Compound, Case, Method, Remark, Energy change on co-adsorbing the two unreacted molecules (negative means bound) [eV], E(separated products) − E(separated reactants) [eV], Reaction energy ΔE at the most favourable site found (isolated reactants to isolated products) [eV]
α-cristobalite SiO2(101) surface with 4.9 single silanols/nm², "etch step (*O)3Si(CF3) + HF(g) + H2O(g) → (*O)2SiF(CF3) + *OH + H2O(g) (HF breaking the Si-O back bond, with H2O as the proton's relay), cell area 1.63 nm²", rev-vdW-DF2//r2SCAN+rVV10, not checked against measurements, -1.31, 0.99, -0.39